Q: What does BLYP give for tetragonal rutile O2Sn?
A: The ε∞ is 5.10.
As measured, it has an electronic permittivity of 4.1 (approximate value).

Task: estimate the revPBE+D3 result for hexagonal Cs2O12TeW3 [#173].
Answer: ε∞ 4.33

Task: estimate the r2SCAN result for trigonal Nb4O15Sr5 [#165] (at the r2SCAN+D4 geometry).
Answer: ε∞ 4.50

Task: estimate the r2SCAN+D3 result for tetragonal scheelite BiO4V [#88].
Answer: ε∞ 6.50

Task: estimate the HSEsol result for rutile F2Mg [#136].
Answer: ε∞ 1.94
Experimentally, it has an electronic permittivity of 1.91 (rutile).

Q: What does HSE06+D3 give for ZnTa2O6 [P42/mnm]?
A: The ε∞ is 4.67.

Q: What does PBEsol give for orthorhombic BaF4Fe [#36]?
A: The ε∞ is 2.98.

Task: estimate the PBE+D3 result for CdCl2-type Cl2Co [#166] (remark: D3 may have made this false).
Answer: ε∞ 7.62